Simulation summary

According to the study of doping limits (r2SCAN+rVV10, against HSE06's band edges), BaCdS₂ (space group Pnma, #62) has an upper limit of the Fermi level under n-type doping, measured down from the CBM of 0.29 eV and a p-type pinning energy relative to the VBM of 0.15 eV.

At the PBEsol level, Cs₂Th₃Te₆ (space group C2/m, #12) shows a V/N of 42 Å³/atom.

At the PBEsol level, the (110) surface of NiPdTe (space group Pnma) (no spin) shows a surface energy per unit area of 0.8 J m⁻².

At the r2SCAN+rVV10 level, Sc₄GaS₂(130) (space group Cmcm, #63) shows a WF of 3.4 eV.